Computed values

one-shot HSE06 on r2SCAN+rVV10 orbitals and geometries run on free-standing (01-11) film of 6 cation layers cut from hexagonal (P-3m1) La2O3, Miller indices referred to a 3.9 × 3.9 × 6.1 Å cell, 2×1 surface cell, 5 H2O adsorbed per 55 Å² cell on each surface (remark: not checked against measurements) finished: energy relative to the bulk hexagonal (P-3m1) phase and free H2O at 0 K = -186.4 meV per cation